h-BN (P63/mmc), Sn on B's site
functional: r2SCAN+rVV10
d_min(Sn–N), q = +1: 1.91 Å
displacement of Sn from the lattice site in charge state +1: 1.23 Å
d_min(Sn–N), q = 0: 1.98 Å
displacement of Sn from the lattice site in charge state 0: 1.02 Å
d_min(Sn–N), q = -1: 2.06 Å
displacement of Sn from the lattice site in charge state -1: 0.83 Å

ordered In₀.₁₂₅Al₀.₈₇₅N (Cm, monoclinic), tin dopant on an aluminum site (Sn_Al), ordered alloy, Wyckoff position 2a, coordinated by 4 N at an average distance of 1.91 Å
functional: DD-RSH-CAM
d_min(Sn–N), q = +1: 2.02 Å
displacement of Sn from the lattice site in charge state +1: 0.01 Å
d_min(Sn–N), q = -1: 2.14 Å
displacement of Sn from the lattice site in charge state -1: 0.15 Å

wurtzite AlN, tin dopant on an aluminum site (Sn_Al)
functional: DD-RSH-CAM
d_min(Sn–N), q = +1: 2.01 Å
displacement of Sn from the lattice site in charge state +1: 0.01 Å
d_min(Sn–N), q = -1: 2.13 Å
displacement of Sn from the lattice site in charge state -1: 0.07 Å